Computed values

Formula & System & Method & Remark & Result \\
\hline
a-SiO$_2$ with a surface OH coverage of 4.1 per nm² & reaction O-H* + Ta(NtBu)(NMe2)3 → O-Ta(NtBu)(NMe2)2* + HNMe2 (Ta(NtBu)(NMe2)3 = (tert-butylimido)tris(dimethylamido)tantalum) at a full inhibitor layer of (dimethylamino)trimethylsilane (bound by SiMe3(NMe2) + H* → SiC3H9* + C2H7N; 2.8 per nm²), 1.45 nm² supercell & optB88-vdW//r²SCAN+rVV10 & not checked against measurements; from a constrained structure, not a true saddle; one patch of a glass that a learned potential made; the slab has a lower form & transition-state energy referenced to the reactants at infinite separation 1.06 eV; activation energy from the adsorbed state 1.99 eV; ΔE$_{TS}$, inhibited minus uninhibited surface, each at its best site 2.65 eV \\
a-HfO$_2$ with a surface OH coverage of 6.7 per nm² & SiCl4 adsorbed, 1.19 nm² supercell & rev-vdW-DF2//r²SCAN+rVV10 & not checked against measurements; one patch of a glass that a learned potential made & molecular E$_{ads}$, negative for exothermic adsorption -1.16 eV \\